First-principles data

HfNiGe (1 1 0) (F4̄3m, no. 216), 12.3 Å film by DFT-r2SCAN -> surface energy per unit area 2.39 J m⁻²
InGaB2As4 (P1), (010) surface, 5.5 Å film by SevenNet-0 (machine-learned potential) -> surface energy per unit area 0.41 J m⁻²
ZrO₂ (0 1 0) (C2/m, no. 12), 10.4 Å film by DFT (LDA) (remark: doubtful: it includes the strain energy of another functional's geometry) -> surface energy per unit area 1.64 J m⁻² [experiment: ZrO2 (amorphous): mean surface energy 0.7 J/m² (surface enthalpy, derived from experimental data)]
Cs2NaTiF6 (Fm-3m), (110) surface, 6.2 Å film by DFT-r2SCAN (remark: doubtful: the reference from which the result counts may be unsound) -> surface energy per unit area 0.31 J m⁻²
Sc3Rh2In3 (P-62m), (10-10) surface, 12.8 Å film by rMS-RPBEl (remark: doubtful: it includes the strain energy of another functional's geometry) -> surface energy per unit area 1.53 J m⁻²
NbMo8 (I4/mmm), (110) surface, 6.7 Å film by DFT-PBEsol -> surface energy per unit area 3.24 J m⁻²
Ti₃MoC₄ (1 0 0) (I4/mmm, no. 139), 6.4 Å film by DFT-HSE06 (remark: doubtful: it includes the strain energy of another functional's geometry) -> surface energy per unit area 1.59 J m⁻²
MgLa₂NbO₆ (112̄0) (R3̄, no. 148), 11.4 Å film by SevenNet-0 (machine-learned potential) -> surface energy per unit area 0.72 J m⁻²